Computed values

We ran r²SCAN on Heusler InNi₂Mg (#225) (metal: Mg, role: anode) and found that its V_avg (vs. Mg, lower cutoff 0.05 V) is 0.10 V, its Mg storage capacity down to 0.05 V is 104 mAh/g and its volume change on Mg uptake down to 0.05 V is 23 %.